Q: What does DFT-r2SCAN give for YNiCo [Imma] (remark: doubtful: it includes the strain energy of another functional's geometry)?
A: The energy of formation is -0.21 eV per atom.

Task: estimate the MACE-MPA-0 (machine-learned potential) result for cubic AlFe2 [Fd-3m].
Answer: energy of formation -0.11 eV per atom

Task: estimate the DFT-PBE result for PbHfO3 [P4mm] (remark: doubtful: it includes the strain energy of another functional's geometry).
Answer: energy of formation -2.60 eV per atom

Q: What does SevenNet-l3i5 (machine-learned potential) give for orthorhombic Ti2CoRuPt2Cu2 [Pmmm] (1/1 SL)?
A: The energy of formation is -0.47 eV per atom.

Task: estimate the rSCAN result for a 2D form of NiBr2 (remark: doubtful: it includes the strain energy of another functional's geometry).
Answer: energy of formation -0.80 eV per atom

Q: What does DFT (LDA) give for monoclinic ordered GeS0.5Te0.5 [Cm] (remark: doubtful: it includes the strain energy of another functional's geometry)?
A: The energy of formation is -0.28 eV per atom.

Q: What does SevenNet-0 (machine-learned potential) give for trigonal YScIn [P3m1] (2/2 SL)?
A: The energy of formation is -0.40 eV per atom.

Task: estimate the MACE-MPA-0+D3(BJ) (machine-learned potential) result for trigonal ordered Cd0.5Zn0.5Se0.5S0.5 [P3m1].
Answer: energy of formation -0.65 eV per atom

Task: estimate the RPBE result for orthorhombic MnFeW2Si4 [Pmc2_1] (2/2 SL) (remark: doubtful: it includes the strain energy of another functional's geometry).
Answer: energy of formation -0.03 eV per atom

Q: What does DFT-PBEsol give for monoclinic PtPdTe2S2 [Pm] (remark: doubtful: it includes the strain energy of another functional's geometry)?
A: The energy of formation is -0.32 eV per atom.

Q: What does PET-MAD-S 1.6 (machine-learned potential) give for rhombohedral InGaSbBi [R3m] (1/1 SL)?
A: The energy of formation is -0.11 eV per atom.

Q: What does DFT-PBE give for Mg3Zn3S4Se2 [R3] (1 + 1 superlattice) (remark: doubtful: it includes the strain energy of another functional's geometry)?
A: The energy of formation is -1.04 eV per atom.

Task: estimate the optB88-vdW result for monoclinic ordered K2AgAs0.5P0.5 [C2/m] (2/2 SL) (remark: doubtful: it includes the strain energy of another functional's geometry).
Answer: energy of formation -0.46 eV per atom

Task: estimate the PET-OMat-S (machine-learned potential) result for hexagonal NiPd [P-6m2] (1/1 SL).
Answer: energy of formation 0.08 eV per atom

Q: What does DFT-r2SCAN give for hexagonal ordered Hg0.5Mg0.5Se [P6_3mc]?
A: The energy of formation is -0.84 eV per atom.

Task: estimate the DFT-r2SCAN result for orthorhombic ordered Sn0.5Si0.5O2 [Pmn2_1] (remark: doubtful: it includes the strain energy of another functional's geometry).
Answer: energy of formation -2.26 eV per atom

Q: What does PBE+D3(BJ) give for trigonal MoVS2Se2 [P3m1]?
A: The energy of formation is -0.85 eV per atom.

Task: estimate the DFT-r2SCAN result for monoclinic ordered InAs0.25P0.25Sb0.5 [Pc] (2/2 SL).
Answer: energy of formation -0.27 eV per atom

In experiments on MnSb (P63/mmc), the formation enthalpy is -27.2 kJ/mol (hexagonal, 298 K).
Task: estimate the DFT-PBEsol result for hexagonal MnSb [P6_3/mmc].
Answer: energy of formation 0.00 eV per atom